DFT results

Crystal & Space group & Functional & Electronic contribution to the dielectric constant from r2SCAN \\
\hline
CH2B3N3 & Pmm2 & r2SCAN meta-GGA & 3.55 \\
Ca2PbS3 & P-3m1 & r2SCAN meta-GGA & 6.40 \\
Y4GeSi3O14 & Pm & r2SCAN meta-GGA & 3.17 \\
BeGaAsTe & P3m1 & r2SCAN meta-GGA & 8.92 \\
GaAsHI & P3m1 & r2SCAN meta-GGA & 6.63 \\
ZrSn2O6 & Cmmm & r2SCAN meta-GGA & 4.30 \\
Sc2O2Se & P-3m1 & r2SCAN meta-GGA & 6.49 \\
CuGaTeS & Cc & r2SCAN meta-GGA & 9.73 \\